Computed values

Compound & System & Theory & Remark & a_iso(⁶⁷Zn) [MHz] & ⁶⁷Zn anisotropic hyperfine constant b (A∥ = a + 2b) [MHz] \\
\hline
wurtzite ZnO & V_Zn, charge 0, spin 1, about Cs symmetry, nucleus: Zn with 4 O at 1.94 to 2.00 Å, 2.0 Å from the atom with the most spin, mean of 2 alike, the lower in isotropic coupling's size of 2 such & hybrid DFT (HSE06) & the isotropic part lacks core polarization & -8.91 & -0.81 \\